First-principles data

formula  symmetry  case  functional  remark  result
CsZnTlF4  Fmm2  -  HSE06  -  D<sub>calc</sub> 6.011 g/cc; mean nearest-neighbor separation 2.284 Å; average nearest-neighbor distance around Zn (CN = 6) 2.071 Å
Ni4 Sn6 Y1(001) surface  I-42m  13.9 Å thick layer  PET-OMat-S (machine-learned potential)  -  surface energy σ 0.59 J m-2
LaRhSi2  P21/m  -  PBEsol  -  bulk modulus B 126 GPa
SnGe3C4  Cm  -  HSE06  doubtful: it includes the strain energy of another functional's geometry  formation enthalpy 0.66 eV atom⁻¹
ullmannite-type IrSbSe  -  -  HSE06  -  calculated bandgap 1.94 eV
TaNb4  I4/m  (001) surface, 6.5 Å film  r²SCAN  -  surface energy σ 2.73 J m-2
Mn2 S8 Zr3  C2/m  -  PET-OMat-S (machine-learned potential)  -  formation enthalpy -1.23 eV atom⁻¹
Fe5Pt2PdNi2  Pmmm  (110) surface, 8.5 Å film  HSE12s  doubtful: the cells may be in different spin or electronic states, so their differences needn't come from the stated change  density of states within about 0.2 eV of the Fermi energy 0.294 states/eV per atom; DOS spin polarization near E<sub>F</sub> -23.67 %; largest atomic spin magnetic moment 3.609 μ_B